{"formula": "Ta2Re", "sg": "I4/mmm", "xc": "r²SCAN", "density ρ [g cm⁻³]": 18.11, "nearest-neighbor distance averaged over all atoms [Å]": 2.755, "a-axis length [Å]": 3.198, "c [Å]": 9.826, "avg. NN distance at the Re site (8 neighbors) [Å]": 2.755}
{"formula": "Ba3N", "sg": "Cmme", "xc": "HSE", "remark": "without LO-TO splitting", "highest Γ-point phonon frequency [cm⁻¹]": 421}
{"formula": "CdAl2O4", "sg": "P21/m", "xc": "HSE", "computed min. direct gap [eV]": 4.279}
{"formula": "half-Heusler MgCuSb", "case": "under biaxial strain of -1.5% in the (001) plane", "xc": "PET-OMat-S (machine-learned potential)", "lowest ω_opt(Γ) (< 0 if imaginary) [cm⁻¹]": 154.0}
{"formula": "Bi2InO4F", "sg": "C2/m", "xc": "HSE", "computed band gap Eg [eV]": 3.39}
{"formula": "Zn4S2SeTe", "sg": "Pm", "case": "-0.8% biaxial strain in the (001) plane", "xc": "LDA", "conduction-band effective mass [m₀]": 0.13}
{"formula": "BaSrY2O5", "sg": "P-1", "case": "under biaxial strain of +1.5% in the (001) plane", "xc": "r²SCAN", "maximum distance from Y to its first-shell neighbors [Å]": 2.463, "ε⊥ (normal to the (001) plane) [%]": -1.440}
{"formula": "HfZrMoS6", "sg": "P-31c", "xc": "r²SCAN+D3(BJ)", "remark": "doubtful: the cells may be in different spin or electronic states, so their differences needn't come from the stated change", "density ρ [g cm⁻³]": 4.894, "nearest-neighbor distance averaged over all atoms [Å]": 2.483, "a-axis length [Å]": 6.140}
{"formula": "Ge2H2Cl4", "sg": "P21/c", "xc": "r²SCAN+D3(BJ)", "heat of formation [eV per atom]": -0.69}
{"formula": "PdAg2Cu3Sn6", "sg": "P3m1", "case": "uniaxially strained by +2% along [0001]", "xc": "HSE", "mean density of states in a window of roughly ±0.4 eV centred on EF [states/eV per atom]": 0.303}
{"formula": "LaAuSnS3", "sg": "Cmcm", "xc": "HSE", "computed band gap Eg [eV]": 1.58}
{"formula": "ScNi4Zn", "sg": "F-43m", "xc": "SevenNet-l3i5 (machine-learned potential)", "G_VRH [GPa]": 54.19, "polycrystalline Young's modulus (Hill) [GPa]": 146.2, "C11 [GPa]": 214.7, "C12 [GPa]": 135.6, "C44 [GPa]": 66.89, "Poisson's ratio (Voigt–Reuss–Hill average)": 0.349}
{"formula": "ZrBi2Sb", "sg": "Cmc2_1", "xc": "HSE", "remark": "without LO-TO splitting", "highest Γ-point phonon frequency [cm⁻¹]": 175}
{"formula": "TiV4Mo", "sg": "Cmmm", "xc": "GGA-PBEsol", "mean density of states in a window of roughly ±0.2 eV centred on EF [states/eV per atom]": 1.306, "G_VRH [GPa]": 56.25, "polycrystalline Young's modulus (Hill) [GPa]": 153.6, "Poisson's ratio (Voigt–Reuss–Hill average)": 0.365, "polycrystalline longitudinal elastic wave velocity vl [km s⁻¹]": 6.173, "transverse acoustic velocity vT in polycrystalline form [km s⁻¹]": 2.844}
{"formula": "2H-cuprous aluminate", "sg": "P6_3/mmc", "case": "under biaxial strain of +0.5% in the (10-10) plane", "xc": "GGA-PBEsol", "computed min. direct gap [eV]": 2.495}
{"formula": "ZrIrCuAl", "sg": "P4/nmm", "xc": "WC", "remark": "doubtful: it includes the strain energy of another functional's geometry", "total-energy difference E − E(ordered F-43m) [meV atom⁻¹]": 68.04}
{"formula": "FeNb2TeS5", "sg": "Cm", "xc": "HSE", "computed band gap Eg [eV]": 0.00}
{"formula": "pyrochlore Lu2V2O7", "sg": "Fd-3m", "case": "spins ferromagnetic", "xc": "GGA-PBEsol", "computed band gap Eg [eV]": 0.00}
{"formula": "Y3FeSn", "sg": "Pm-3m", "xc": "BLYP", "cell volume per atom [Å³/atom]": 28.0}
{"formula": "In2GaPAs2", "sg": "I-4m2", "xc": "LDA", "cell volume per atom [Å³/atom]": 24.9}
{"formula": "SnSiO4", "sg": "Cc", "case": "+4.5% shear strain between [001] and [010]", "xc": "GGA-PBEsol", "E_strained − E_unstrained [meV atom⁻¹]": 0.727, "σ_shear [GPa]": 0.314}
{"formula": "Co2PtPd8", "sg": "C2/m", "xc": "r²SCAN", "avg. NN distance at the Pd site (12 neighbors) [Å]": 2.744}
{"formula": "PbZnSbF", "sg": "P4/nmm", "xc": "SevenNet-0 (machine-learned potential)", "C44 [GPa]": 4.21, "Poisson's ratio (Voigt–Reuss–Hill average)": 0.421, "polycrystalline longitudinal elastic wave velocity vl [km s⁻¹]": 2.637, "transverse acoustic velocity vT in polycrystalline form [km s⁻¹]": 0.975, "Debye temperature ΘD from the average sound velocity [K]": 117.6}
{"formula": "V8Cr", "sg": "I4/mmm", "xc": "MACE-MPA-0 (machine-learned potential)", "C44 [GPa]": 24.71, "Poisson's ratio (Voigt–Reuss–Hill average)": 0.406, "polycrystalline longitudinal elastic wave velocity vl [km s⁻¹]": 6.306, "transverse acoustic velocity vT in polycrystalline form [km s⁻¹]": 2.513, "Debye temperature ΘD from the average sound velocity [K]": 360.4}
{"formula": "FeCoPt", "sg": "P6_3/mmc", "xc": "PBEsol+DMFT", "largest persistent d-electron local moment in the paramagnet [μB]": 2.526, "largest instantaneous d-shell magnetic moment [μB]": 2.764}
{"formula": "TiRuAl", "sg": "Amm2", "case": "uniaxially strained by -1.5% along [001]", "xc": "r²SCAN", "cell volume per atom [Å³/atom]": 15.3}
{"formula": "fluorite-type silicon dioxide", "sg": "Fm-3m", "xc": "non-SCC DFTB (tight binding)", "total-energy difference E − E_P1 [meV atom⁻¹]": 1569}
{"formula": "Fe4CoNi15", "sg": "P4/mmm", "xc": "vdW-DF2", "magnetic moment [Bohr magnetons per atom]": 1.08}
{"formula": "Ni3PtAu2Cu9", "sg": "Cm", "xc": "EAM (force field)", "lowest ω_opt(Γ) (< 0 if imaginary) [cm⁻¹]": 45.17}
{"formula": "TiMnTe4", "sg": "P-3m1", "case": "under biaxial strain of +3% in the (0001) plane", "xc": "HSE", "computed band gap Eg [eV]": 0.00}
{"formula": "B20 CoSi", "sg": "P213", "case": "+1.5% biaxial strain in the (110) plane", "xc": "MACE-MPA-0 (machine-learned potential)", "cell volume per atom [Å³/atom]": 10.9}
{"formula": "Pb2CdBeTe4", "sg": "P3m1", "xc": "GGA-PBEsol", "directional harmonic mean hole mass ⟨1/mh*⟩⁻¹ [m₀]": 0.478}